First-principles data

| Formula | Symmetry | System | Functional | Result |
|---|---|---|---|---|
| tetragonal CuAuSn | I4/mmm, #139 | - | r2SCAN | average DOS within approximately ±0.4 eV of the Fermi level 0.292 states/eV per atom |
| monoclinic Zn2Hg4TeSSe4 | Cm, #8 | 1/1 superlattice | PBEsol | E_form -0.32 eV/atom |
| tetragonal FeSi2 | P4/mmm, #123 | - | PBEsol+DMFT | maximum dynamically screened moment of a d shell in the paramagnetic state 0.199 Bohr magnetons; largest instantaneous d-shell magnetic moment 1.573 Bohr magnetons; quasiparticle mass enhancement factor m*/mb 1.348 |
| trigonal ordered Mg0.5Zn1.5CoSn0.5Si0.5 | P3m1, #156 | 2/2 superlattice | MACE-MPA-0 (machine-learned potential) | E_form -0.09 eV/atom |